## Al-W compound Al5W (space group No. 182), complex of the carbon interstitial and the aluminum vacancy, Al vacancy at Wyckoff 2b
r2SCAN + defect scattering theory results
remark: not checked against measurements; only the initial slope, as a whole at.% may add far less
direction-averaged residual resistivity per atomic percent in the dilute limit: 35.9 μΩ cm per at.%
Δρ0,a/c in the dilute limit: 32.3 μΩ cm per at.%
c-axis residual resistivity per atomic percent in the dilute limit: 43.1 μΩ cm per at.%

## amorphous GaZnO_x (Ga/Zn = 1/5), O atom (neighbours Ga at 1.87 Å (which has 4 O), Zn at 1.99 Å (4 O), Zn at 2.01 Å (3 O), Zn at 2.05 Å (5 O); 3.15 Å from the defect) at an O vacancy holding one H (charge +1; as H on metal; the missing O was bonded to 2 Ga and 1 Zn; nearest metals Ga at 1.7 Å, Zn at 2.0 Å, Ga at 2.9 Å, Zn at 3.1 Å and Ga at 3.4 Å)
LAK ΔSCF on r2SCAN geometries results
remark: not checked against measurements; a learned potential made the glass; without the cell's charged background, about 0.2 eV higher per unit of positive charge
O 1s core-level binding energy shift relative to the O average in the defect-free film: 0.38 eV

## OH-terminated α-cristobalite SiO2(101) with 4.9 single Si-OH groups per nm², band of the C-C stretch of CH3 bonded to C (the lower in wavenumber of 2 such; 3 modes per cell) at the reacting site after the step O-H* + Hf(OiPr)4 → O-Hf(OiPr)3* + iPrOH, lateral cell size 1.6 nm²
r2SCAN+rVV10 results
remark: such values missed their lab check in r2SCAN+rVV10; the product may have lower forms
ν̃_harm of the band's lowest-wavenumber component: 836 cm^-1
max. harmonic freq. in the band: 858 cm^-1
harmonic vibrational frequency for an electric field normal to the surface: 847 cm^-1
ν̃_harm for in-plane polarised light: 842 cm^-1

## HfO2:Y (Pca2₁, 6.25% cation-site substitution, 1.56% of O sites vacant for charge balance), uniform switching through the tetragonal structure, (111) film, ε_biax = 0%, one quasirandom Hf30Y2O63 cell
r2SCAN+rVV10 results
volume per cation site at the transition state: 33.40 Å³
computed band gap (at the transition state): 4.3 eV

## sapphire (Al2O3), complex of yttrium incorporated on the aluminum sublattice and the hydrogen interstitial, charge 0, spin 1/2, about C1 symmetry, nucleus: O with 4 Al at 1.87 to 2.01 Å and 1 H at 2.01 Å, 2.01 Å from the atom with the most spin
PBEsol on HSE06 geometries results
remark: this charge is never the stable one
Fermi contact hyperfine coupling a_iso of ¹⁷O: -41.1 MHz
¹⁷O dipolar hyperfine coupling T (A∥ = a_iso + 2T): -10.0 MHz
e²qQ/h for ¹⁷O: 1.94 MHz
Voronoi spin population of the atom: 0.059 electrons

## amorphous InZnO_x (In/Zn = 1/3), O atom (bonded to 4 Zn; 3.46 Å from the defect) at an O vacancy holding one H (charge +1; as H on metal; the missing O was bonded to 4 Zn; nearest metals Zn at 1.9 Å, Zn at 2.0 Å, Zn at 2.1 Å, Zn at 2.7 Å and Zn at 3.4 Å)
r2SCAN results
remark: such values missed their lab check; a learned potential made the glass
¹⁷O quadrupole coupling C_Q (eQV_zz/h): -1.85 MHz
EFG asymmetry parameter η: 0.72

## clean Pd(111) surface, surface Pd atom (bonded to 9 Pd, and to Cl of the adsorbate; 0.1 Å above the adsorbate-free surface's top heavy atom; one of 6 alike) beside the adsorbed product of the step TiCl4 → TiCl3* + Cl*, adsorbed at a surface density of 0.95 × 10¹⁴ per cm²
RPBE ΔSCF on r2SCAN+rVV10 geometries results
remark: its lab check passed, but had no case like this; the product may have lower forms
Pd 3d5/2 BE (vs. EF, one-point calibration to experiment): 334.86 eV
Pd 3d5/2 CLS relative to the substrate component: -0.23 eV

## SiH3SiH* + SiH3* formation from SiH3SiHSiH3* on the (210) plane of TiSi with a terminating Si layer (unit cell edges b < c < a)
r2SCAN+rVV10//rev-vdW-DF2 results
remark: the same calculation in rev-vdW-DF2 missed its lab check; an adsorbate has partly split
intrinsic activation energy of the surface step, from the adsorbed reactant: 0.52 eV